Task: estimate the r2SCAN + spin-orbit coupling result for CoRu2Ga3 (P4/mmm, No. 123).
Answer: MCA constant 0.091 MJ/m³ and magneto-crystalline anisotropy energy E_MCA 0.044 meV per magnetic atom

Task: estimate the r2SCAN+rVV10 and r2SCAN result for K5Te3 (I4/m, No. 87).
Answer: m_pol (holes) 8.6 m0

Task: estimate the r2SCAN result for the 99Ru Mössbauer parameters of ytterbium ruthenate (Fd-3m, No. 227).
Answer: isomer shift (IS) at the Ru site relative to Ru metal -0.21 mm/s, Ru quadrupole coupling constant -0.92 mm/s, principal component of the electric field gradient at the ruthenium site -11.8 ×10²¹ V/m² and electric field gradient asymmetry η at the ruthenium nucleus 0.22

Q: What does r2SCAN give for CoNiPd6 (P4/mmm, No. 123)?
A: The Co 3d contribution to N(E_F) in states per eV per Co atom is 0.70, the Ni 3d contribution to N(E_F) in states per eV per Ni atom is 2.41 and the Pd 4d contribution to N(E_F) in states per eV per Pd atom is 0.87.

Q: What does r2SCAN+rVV10 give for cubic BeS(110) with a cubic C(110) overlayer?
A: The work of separation W_sep is 1.20 J m⁻² and the interface dipole barrier is 0.74 eV.

Q: What does r2SCAN+rVV10 with HSE06 band edges give for a Bi2Se3/HfNBr heterobilayer?
A: The barrier height for electrons going from the bottom layer to the top layer is -1.459 eV.

Task: estimate the r2SCAN result for the 193Ir Mössbauer parameters of Y2IrGeSi (C2/m, No. 12).
Answer: electric quadrupole splitting at the iridium nucleus 2.11 mm/s, principal component of the electric field gradient at the iridium site 13.4 ×10²¹ V/m² and electric field gradient asymmetry η at the iridium nucleus 0.34

Q: What does r2SCAN shifted to the HSE06 gap give for ZnIrTeO6 (P-31c, No. 163)?
A: The 589 nm absorption coefficient due to k-conserving transitions is 33 per μm.